Formula; Symmetry; System; Functional; Result
Mg2GeSiN4; Pc; +1% uniaxial strain along [100]; LDA; "lattice parameter along the a axis 5.098 Å; unit-cell parameter b 6.478 Å; lattice constant c 5.339 Å; volumetric mass density 3.867 g/cm^3; average nearest-neighbor distance 1.849 Å; minimum first-shell coordination distance d_min of Si 1.743 Å"
MgCoO2; R-3m, no. 166; at 6 GPa; PBEsol; "lattice parameter along the a axis 2.909 Å; lattice constant c 14.57 Å; volumetric mass density 5.377 g/cm^3; average nearest-neighbor distance 2.061 Å; minimum first-shell coordination distance d_min of Mg 2.049 Å; longest Mg bond length in the first coordination shell 2.049 Å"
Sc2Ge2Te5; P-3m1; -; rVV10; "lattice parameter along the a axis 4.235 Å; lattice constant c 17.25 Å; volumetric mass density 5.413 g/cm^3; average nearest-neighbor distance 2.957 Å; minimum first-shell coordination distance d_min of Ge 3.015 Å; longest Ge bond length in the first coordination shell 3.045 Å"
VPtSe4; C2/m, no. 12; -2.4% biaxial strain in the (100) plane; PBE+D3(BJ); "lattice parameter along the a axis 12.59 Å; unit-cell parameter b 3.469 Å; lattice constant c 6.148 Å; volumetric mass density 7.946 g/cm^3; average nearest-neighbor distance 2.496 Å; minimum first-shell coordination distance d_min of V 2.490 Å"
Na6GeS; P-6m2, no. 187; -; PBEsol; "lattice parameter along the a axis 5.087 Å; lattice constant c 8.995 Å; volumetric mass density 1.999 g/cm^3; average nearest-neighbor distance 2.927 Å; minimum first-shell coordination distance d_min of Na 2.873 Å; longest Na bond length in the first coordination shell 3.356 Å"
BaSrRuTiO6; I-4m2; -; PBE; "lattice parameter along the a axis 5.638 Å; lattice constant c 7.962 Å; volumetric mass density 6.167 g/cm^3; average nearest-neighbor distance 2.150 Å"
Ca2Co2SiO7; P-421m; -; PBE+U; "lattice parameter along the a axis 7.774 Å; lattice constant c 5.247 Å"
HfTa2Si6; C222; +0.8% biaxial strain in the (010) plane; PBE; "lattice parameter along the a axis 4.907 Å; unit-cell parameter b 8.351 Å; lattice constant c 6.731 Å; volumetric mass density 8.535 g/cm^3; average nearest-neighbor distance 2.615 Å; minimum first-shell coordination distance d_min of Si 2.590 Å"
BaTaTe3; P6_3/mmc, no. 194; -; PBEsol; "lattice parameter along the a axis 7.652 Å; lattice constant c 6.084 Å; volumetric mass density 7.546 g/cm^3; average nearest-neighbor distance 2.975 Å; minimum first-shell coordination distance d_min of Ba 3.678 Å; longest Ba bond length in the first coordination shell 3.829 Å"
Sn2ZrTiO6; P4/mmm; -; PBEsol; "lattice parameter along the a axis 4.040 Å; lattice constant c 7.992 Å; volumetric mass density 6.016 g/cm^3; average nearest-neighbor distance 2.129 Å"
Mg2ZnHgSTe3; Pmm2; +0.5% biaxial strain in the (001) plane; r2SCAN; "lattice parameter along the a axis 4.396 Å; unit-cell parameter b 8.982 Å; lattice constant c 6.060 Å; volumetric mass density 5.062 g/cm^3; average nearest-neighbor distance 2.598 Å; minimum first-shell coordination distance d_min of Zn 2.505 Å"
Cd5SSe4; R3m; -; PBEsol; "lattice parameter along the a axis 4.269 Å; lattice constant c 52.32 Å; volumetric mass density 5.490 g/cm^3; average nearest-neighbor distance 2.602 Å; minimum first-shell coordination distance d_min of S 2.528 Å; longest S bond length in the first coordination shell 2.571 Å"
SiGe; Cm; +0.8% uniaxial strain along [010]; PBE; "lattice parameter along the a axis 13.15 Å; unit-cell parameter b 3.998 Å; lattice constant c 9.704 Å; volumetric mass density 3.769 g/cm^3; average nearest-neighbor distance 2.406 Å; minimum first-shell coordination distance d_min of Ge 2.430 Å"
HfZrSn2S8; P3m1, no. 156; -0.8% biaxial strain in the (0001) plane; PBE+D3(BJ); "lattice parameter along the a axis 3.614 Å; lattice constant c 23.40 Å; volumetric mass density 4.791 g/cm^3; average nearest-neighbor distance 2.556 Å; minimum first-shell coordination distance d_min of Hf 2.539 Å; longest Hf bond length in the first coordination shell 2.540 Å"
GdCo6Si6; P6/mmm; -; PBE+U; "lattice parameter along the a axis 4.959 Å; lattice constant c 7.625 Å"
In2AuGaP4; Pmm2, no. 25; -; PBEsol; "lattice parameter along the a axis 4.030 Å; unit-cell parameter b 8.202 Å; lattice constant c 5.511 Å; volumetric mass density 5.653 g/cm^3; average nearest-neighbor distance 2.405 Å; minimum first-shell coordination distance d_min of Ga 2.352 Å"